| compound | space group | case | functional | remark | result |
|---|---|---|---|---|---|
| Y₂AsTe | R3̄m | - | DFT-r2SCAN | - | volume 27 Å³/atom |
| HfMoSe₂Te₂ | P6̄m2 | keeping the TiMoSe₂Te₂ lattice | rVV10 | without LO-TO splitting | highest zone-center phonon frequency 306 cm-1 |
| B₅Bi₂As₂Sb | R3m | +2% (0001) biaxial strain, out-of-plane dimension fixed | AM05 | - | theoretical band gap 0.2 eV |
| RbIrS₂ | P3̄m1 | - | DFT (LDA) | without LO-TO splitting | highest zone-center phonon frequency 356 cm-1 |
| CsMg₄As₃ | P4/mmm | - | DFT-r2SCAN | - | lattice constant a 4.470 Å; lattice constant c 10.82 Å; density 3.494 g/cm³; mean distance to the nearest neighbour 2.797 Å |
| Y₂GeC | R3̄m | keeping the Y₂SnC lattice | DFT-r2SCAN | - | density of states within about 0.2 eV of the Fermi level 0.236 states/eV per atom; mean Fermi velocity 7.132 10⁵ m/s |
| Ba₃SiO | Imma | - | rMGGAC | - | hole mass (harmonic mean over directions) 0.285 m_e |
| Co₂RhAl | P4/mmm | - | r2SCAN+rVV10 | - | volume 12 Å³/atom |
| ScZrPSe | R3m | - | DFT-PBEsol | - | formation energy -1.6 eV/atom |
| Ba₂LiAuAs₂ | P6̄m2 | - | DFT-r2SCAN | without LO-TO splitting | highest zone-center phonon frequency 340 cm-1 |
| TiSiC₂ | P4̄m2 | - | DFT-r2SCAN | - | theoretical band gap 0.8 eV |
| Sn3Ge8Si | P3m1 | - | DFT-PBEsol | - | bulk modulus 60 GPa |